transition-state theory on rev-vdW-DF2//r2SCAN+rVV10 predicts that the reaction O-H* + CoCp(CO)2 → O-Co(CO)2* + CpH (CoCp(CO)2 = dicarbonyl(cyclopentadienyl)cobalt) on amorphous HfO2 with 6.7 OH per nm² (1.19 nm² cell, gas at 10 Pa) (remark: this method missed its lab check on sticking probabilities; one patch of a glass that a learned potential made; other bonds change too; the saddle may be that of another motion; with estimated vibrations) has a log₁₀ of the net reaction rate per surface site (s⁻¹) at 150 °C, side reactions ignored of -13.7, a log₁₀ of the net reaction rate per surface site (s⁻¹) at 250 °C, side reactions ignored of -11.2, a log₁₀ of the net reaction rate per surface site (s⁻¹) at 350 °C, side reactions ignored of -9.5 and a log₁₀ of the net reaction rate per surface site (s⁻¹) at 450 °C, side reactions ignored of -8.3. transition-state theory on rev-vdW-DF2//r2SCAN+rVV10 gives the reaction Si2Cl6 → Si(SiCl3)Cl2* + Cl* at a full inhibitor layer of butanethiol (bound by BuSH → C4H9S* + ½ H2; 6.1 per nm²) on bare tungsten(110) (1.48 nm² cell, gas at 10 Pa) (remark: not checked against measurements; from a constrained structure, not a true saddle; the inhibitors move aside, over an unknown barrier; with estimated vibrations) an Arrhenius activation energy for reaction from the adsorbed state (400 °C) of 3.15 eV, a log10 of the rate constant from the adsorbed state in s⁻¹ at 400 °C of -11.1 and a log10 of the probability of reaction per gas-surface collision at 400 °C of -26.8. HSE06-D3(BJ)//r2SCAN+rVV10 gives the reaction N-H* + RuCp2 → N-Ru(C5H5)* + CpH (RuCp2 = bis(cyclopentadienyl)ruthenium) on β-Si3N4(0001) with 6.0 Si-H and 6.0 NH per nm² (1.50 nm² cell) (remark: r2SCAN+rVV10 missed its lab check on barriers) a reaction barrier from the adsorbed state of 3.23 eV and an apparent activation energy relative to the separated reactants of 2.46 eV. ωB97M-V//r2SCAN+rVV10 predicts that the reaction O-H* + Mn(EtCp)2 → O-Mn(EtCp)* + EtCpH (Mn(EtCp)2 = bis(ethylcyclopentadienyl)manganese) on methylated amorphous SiO2 with 2.8 × 10¹⁴ Si-CH3/cm² and 1.4 × 10¹⁴ OH/cm² (SiOCH model) (1.45 nm² cell) (remark: not checked against measurements; one patch of a glass that a learned potential made; the slab may have a lower form) has a ΔE_des (gaseous product) of 1.01 eV. rev-vdW-DF2//r2SCAN+rVV10 gives the reaction Ru(tmm)(CO)3 → Ru(CO)3* + tmm* (Ru(tmm)(CO)3 = tricarbonyl(trimethylenemethane)ruthenium) on bare Cu(110) (1.08 nm² cell) (remark: not checked against measurements) an energy of the adsorbed products relative to the separated reactants, with surface annealing of -2.39 eV. rev-vdW-DF2//r2SCAN+rVV10 gives the reaction Ru(tmm)(CO)3 → Ru(tmm)(CO)2* + CO (Ru(tmm)(CO)3 = tricarbonyl(trimethylenemethane)ruthenium) at a full inhibitor layer of pyridine (bound by pyridine → C5H4N* + H*; 2.0 per nm²) on amorphous MoO3 with an OH density of 4.1 nm⁻², as a model of native Mo oxide (1.46 nm² cell) (remark: not checked against measurements; a structure isn't fully relaxed; its electronic state is in doubt; one patch of a glass that a learned potential made) a reaction barrier from the adsorbed state of 1.68 eV. transition-state theory on HSE06-D3(BJ)//r2SCAN+rVV10 predicts that the reaction SnCl4 → SnCl3* + Cl* on Si(100)-2×1:H, with a single H on every dimer atom (1.18 nm² cell, gas at 10 Pa) (remark: r2SCAN+rVV10 missed its lab check on sticking probabilities; an approximate top, which may be no true saddle; with estimated vibrations) has a log10 of the rate constant from the adsorbed state in s⁻¹ at 250 °C of 0.5. transition-state theory on optB88-vdW//r2SCAN+rVV10 predicts that tricarbonyl(1,3-cyclohexadiene)ruthenium adsorbed on a full inhibitor layer of ethanol (bound by EtOH → C2H5O* + ½ H2; 6.7 per nm²), less one molecule per cell, on clean TiN(100) surface (1.78 nm² cell, gas at 10 Pa) (remark: not checked against measurements; with estimated vibrations) has a base-10 logarithm of the equilibrium fractional coverage of the intact adsorbate at 250 °C, without reactions of -6.8. optB88-vdW//r2SCAN+rVV10 predicts that the reaction [C4H11O3Si]H* + MoCl5 → [C4H11O3Si]MoCl4* + HCl at a full inhibitor layer of butyltrihydroxysilane (bound by Si(nBu)(OH)3 → SiC4H11O3* + ½ H2; 5.2 per nm²) on bare molybdenum(110) (1.54 nm² cell) (remark: not checked against measurements; an unconfirmed saddle; the adsorbed precursor is ionized, so this holds only at about one per cell; the reference layer relaxed to a lower form) has a reaction barrier from the adsorbed state of 1.56 eV. optB88-vdW//r2SCAN+rVV10 predicts that the reaction Hf(NMe2)4 → C8H23HfN4* + H* (by C-H scission; Hf(NMe2)4 = tetrakis(dimethylamido)hafnium) at a full inhibitor layer of 1,3-diisopropylimidazol-2-ylidene (bound by IiPr → C9H15N2* + ½ H2; 1.9 per nm²) on bare Ru(0001) (1.57 nm² cell) (remark: not checked against measurements) has an apparent activation energy relative to the separated reactants of 0.62 eV, a reaction barrier from the adsorbed state of 1.57 eV and a TS energy on the inhibited surface relative to that on the uninhibited surface, each at its best site of 3.35 eV.